formula, space group, theory, result
BaGa4AmO8, No. 44, r2SCAN meta-GGA, nearest neighbours (Ga–O) 1.85 Å; nearest neighbours (Am–O) 2.51 Å; nearest neighbours (Ba–O) 2.78 Å
In2PuO6, P42/mnm, r²SCAN+U, nearest neighbours (Pu–O) 2.07 Å; nearest neighbours (In–O) 2.15 Å
LiTmSiO4, No. 62, r2SCAN meta-GGA, nearest neighbours (Si–O) 1.61 Å; nearest neighbours (Li–O) 2.15 Å; nearest neighbours (Tm–O) 2.18 Å
TaNbW4, C2/m, r2SCAN meta-GGA, nearest neighbours (W–W) 2.73 Å; nearest neighbours (Nb–W) 2.80 Å; nearest neighbours (Ta–W) 2.80 Å